Calculated properties

Crystal	Symmetry	Case	Functional	Remark	Result
ScSbSe2Te	R3m	-	LDA	-	lowest optical phonon at the zone centre (negative if imaginary) 52.97 cm⁻¹
Ru₂CoCuAl₂	Cmmm, #65	(100)-oriented surface, 6.2 Å film	PBE	-	work function 4.69 eV
tungsten(IV) oxide (WO₂)	R3m, #160	atomically thin sheet, 1 layer	LDA	-	electron affinity 5.36 eV
HgSnSe3	P3m1	-	PBEsol+D3	-	density of states within about 0.2 eV of the Fermi level 0.520 states/eV per atom
Hf₃ZrS₅Se₃	Pm, #6	V_Se⁰ center (site 3 of 3), 36-atom cell, from the pure elements	PBE+D3(BJ)	-	defect formation energy 3.17 eV
zinc silicon nitride (ZnSiN₂)	R3m, #160	Al_Si center, 1 in 7	PBEsol	-	lattice constant a 3.056 Å; lattice constant c 15.52 Å; mean distance from the doped site to its nearest neighbour 1.795 Å; change in volume per atom 0.386 %
HfMoCN	P3m1, #156	Hf_Mo⁰ center, 36-atom cell, from the pure elements	LDA	doubtful: it includes the strain energy of another functional's geometry	defect formation energy -0.39 eV
Ta₃Al₅	P4/mmm, #123	Si_Al center (next to 8 Al and 4 Ta), 5% Si	r2SCAN	-	density of states within about 0.4 eV of the Fermi level 0.400 states/eV per atom
1T-nickel ditelluride	-	Niᵢ⁰ center, 27-atom cell	PBEsol	-	largest shift of a host atom 0.048 Å
TiNb₂MoN₄	P-3m1, #164	Nb_Mo⁰ center, 32-atom cell, from the pure elements	PBEsol	-	defect formation energy -1.34 eV
BaAg2GeSe4	I222	-	MACE-MPA-0 (machine-learned potential)	-	energy of formation -0.73 eV per atom
CuZnS₂	Pmc2₁, #26	(010)-oriented surface, 19.5 Å film	MACE-MPA-0 (machine-learned potential)	-	surface energy 0.39 J/m²